Calculated properties

At the PBEsol on HSE06 geometries level, the F_O–Hf_La pair in hexagonal lanthanum oxide (P-3m1) (charge -1, spin 1/2, on the O site with 6 La at a mean 2.73 Å, about C1 symmetry, nucleus: La with 7 O at 2.39 to 2.99 Å, 3.75 Å from the atom with the most spin) (remark: the cell is far too small for this state; the isotropic part lacks core polarization) shows an isotropic part of the ¹³⁹La hyperfine tensor of 22.5 MHz and an axial component T of the ¹³⁹La A-tensor (A∥ = a_iso + 2T) of 8.72 MHz.